First-principles data

## MoF₂ on Mo(110) with 6.2 preadsorbed O atoms per nm², periodic surface cell of 1.12 square nanometres
rev-vdW-DF2 results
remark: the layer rearranges into a higher form than its reference, and a lower one may exist
nearest-neighbor distance from adsorbate Mo to surface Mo: 2.44 angstrom
minimum adsorbate–surface F–Mo distance: 2.21 angstrom
longest Mo-F bond length in the adsorbate: 2.01 angstrom